## Hf<sub>2</sub>TaS<sub>5</sub>Te (P3m1, No. 156)
HSE06 results
remark: doubtful: it includes the strain energy of another functional's geometry
formation enthalpy: -1.34 eV per atom

## TiReS<sub>3</sub>Se (R3m, No. 160)
LDA results
formation enthalpy: -0.91 eV per atom

## GaAl<sub>4</sub>BAs<sub>6</sub> (P3m1, No. 156)
PET-OMAD-S (machine-learned potential) results
formation enthalpy: -0.23 eV per atom

## SrGa<sub>2</sub>O<sub>4</sub> (Pnma, No. 62)
SevenNet-0 (machine-learned potential) results
formation enthalpy: -2.15 eV per atom

## Pt<sub>2</sub>Ag (Cmcm, No. 63)
PBEsol results
remark: doubtful: it relaxed to a cell whose proportions differ from the given one's by over 8%
formation enthalpy: 0.05 eV per atom

## VCr<sub>7</sub> (I4/mmm, No. 139)
r²SCAN+rVV10 results
remark: doubtful: the reference from which the result counts may be unsound
formation enthalpy: 0.18 eV per atom

## AuNi8CuSn2 (P3m1)
r2SCAN results
formation enthalpy: 0.04 eV per atom

## InBiS<sub>2</sub> (R-3m, No. 166)
RPA@r²SCAN results
formation enthalpy: -0.58 eV per atom

## Ti<sub>6</sub>MoAl<sub>5</sub> (Cmmm, No. 65)
vdW-DF-cx results
remark: doubtful: it includes the strain energy of another functional's geometry
formation enthalpy: -0.32 eV per atom

## Co<sub>2</sub>NiAgAl<sub>4</sub> (Pmm2, No. 25)
LDA results
remark: doubtful: it includes the strain energy of another functional's geometry
formation enthalpy: -0.47 eV per atom

## PtZn<sub>8</sub> (I4/mmm, No. 139)
HSE06 results
formation enthalpy: -0.18 eV per atom

## CdPd2Ag (Fm-3m)
HSE06 results
formation enthalpy: -0.40 eV per atom

## Hf<sub>2</sub>ZrSe<sub>3</sub>Te<sub>3</sub> (P3m1, No. 156)
r²SCAN+rVV10 results
formation enthalpy: -1.28 eV per atom

## W<sub>2</sub>NbS<sub>2</sub>Se<sub>2</sub>Te<sub>2</sub> (P3m1, No. 156)
r²SCAN+D3(BJ) results
formation enthalpy: -0.60 eV per atom

## Zr2PdNiCu2In2 (P-4m2)
LDA results
remark: doubtful: it includes the strain energy of another functional's geometry
formation enthalpy: -0.44 eV per atom

## LaZnAl<sub>2</sub>Si (I4mm, No. 107)
r²SCAN-L results
formation enthalpy: -0.46 eV per atom